Calculated properties

According to RPBE//r2SCAN+rVV10, the reaction In* + 3 F* + Zn(C2H5)2(g) → In vacancy + InF2(C2H5)(g) + ZnF(C2H5)(g) at a top In atom (originally bonded to 6 F) on InF<sub>3</sub>(01-12) surface (surface unit cell of 1.17 nm²) (remark: r2SCAN+rVV10 missed its lab check on which materials etch) has an overall reaction energy per atom removed of 2.50 eV.
According to ωB97M-V//r2SCAN+rVV10, the etch reaction LiF(s) + 2 PMe3(g) → LiF(PMe3)2(g) of bulk crystalline LiF (space group Fm-3m) (remark: only r2SCAN+rVV10 has a lab check's verdict) has an overall reaction energy per atom removed of 1.61 eV.
At the RPBE//r2SCAN+rVV10 level, the reaction Sc* + 3 F* + 2 Al(CH3)3(g) → Sc vacancy + ScF(CH3)2(g) + 2 AlF(CH3)2(g) at a top Sc atom (originally bonded to 6 F) on ScF<sub>3</sub> (100) facet at its site of sixfold coordination (surface unit cell of 1.62 nm²) (remark: r2SCAN+rVV10 missed its lab check on which materials etch; includes a rearrangement of the surface; the vacancy's form may be peculiar to r2SCAN+rVV10) shows an overall reaction energy per atom removed of 5.30 eV.
At the HSE06-D3(BJ)//r2SCAN+rVV10 level, the reaction La* + 3 Cl* + 3 Hhfac(g) → La vacancy + La(hfac)3(g) + 3 HCl(g) at a top La atom (originally bonded to 8 Cl) on LaCl<sub>3</sub>(10-10) surface (surface unit cell of 1.96 nm²) (remark: r2SCAN+rVV10 missed its lab check on which materials etch) shows an overall reaction energy per atom removed of 3.83 eV.
At the r2SCAN+rVV10 level, the reaction Al* + 3 F* + 3 HNMe2(g) → Al vacancy + Al(NMe2)3(g) + 3 HF(g) at a top Al atom (originally bonded to 2 O and 2 F) on amorphous Al2O3 with 7.2 F per nm² (1.11 nm² cell) (remark: this method missed its lab check on which materials etch; one patch of a glass that a learned potential made; the surface is metastable, as it has a lower form) shows an overall reaction energy per atom removed of 6.50 eV.
At the ωB97M-V//r2SCAN+rVV10 level, the reaction La* + 3 F* + HBr(g) → La vacancy + LaF2Br(g) + HF(g) at a top La atom (originally bonded to 9 F) on LaF3(0001) (1.33 nm² cell) (remark: r2SCAN+rVV10 missed its lab check on which materials etch) shows an overall reaction energy per atom removed of 6.41 eV.
According to rev-vdW-DF2//r2SCAN+rVV10, the reaction Sn* + 4 F* + H(Me2amd)(g) → Sn vacancy + SnF3(Me2amd)(g) + HF(g) (Me2amd = N,N'-dimethylacetamidinate) at a top Sn atom (originally bonded to 6 F) on SnF<sub>4</sub>(001) surface (surface unit cell of 1.65 nm²) (remark: r2SCAN+rVV10 missed its lab check on which materials etch) has an overall reaction energy per atom removed of 2.64 eV.
According to HSE06-D3(BJ)//r2SCAN+rVV10, the etch reaction MgF2(s) + DME(g) → MgF2(DME)(g) (DME = 1,2-dimethoxyethane) of bulk MgF2 (space group P42/mnm) (remark: only r2SCAN+rVV10 has a lab check's verdict) has an overall reaction energy per atom removed of 2.55 eV.
At the HSE06-D3(BJ)//r2SCAN+rVV10 level, the reaction Zr* + 4 F* + 3 CH4(g) → Zr vacancy + ZrF(CH3)3(g) + 3 HF(g) at a top Zr atom (originally bonded to 6 F) on β-ZrF4(100) (1.54 nm² cell) (remark: r2SCAN+rVV10 missed its lab check on which materials etch) shows an overall reaction energy per atom removed of 10.16 eV.
According to rev-vdW-DF2//r2SCAN+rVV10, the etch reaction HfF4(s) + PMe3(g) → HfF4(PMe3)(g) of bulk crystalline HfF<sub>4</sub> (space group C2/c) (remark: only r2SCAN+rVV10 has a lab check's verdict) has an overall reaction energy per atom removed of 1.13 eV.
At the HSE06-D3(BJ)//r2SCAN+rVV10 level, the etch reaction 1/2 La2O3(s) + 3 CH3OH(g) → La(OCH3)3(g) + 1.5 H2O(g) of bulk La2O3 (space group P-3m1) (remark: only r2SCAN+rVV10 has a lab check's verdict) shows an overall reaction energy per atom removed of 2.51 eV.
According to rev-vdW-DF2//r2SCAN+rVV10, the reaction Pb* + 2 F* + Hhfac(g) → Pb vacancy + PbF(hfac)(g) + HF(g) at a top Pb atom (originally bonded to 7 F) on PbF<sub>2</sub>(111) in the β phase (surface unit cell of 1.35 nm²) (remark: r2SCAN+rVV10 missed its lab check on which materials etch; the vacancy's form may be peculiar to r2SCAN+rVV10) has an overall reaction energy per atom removed of 2.90 eV.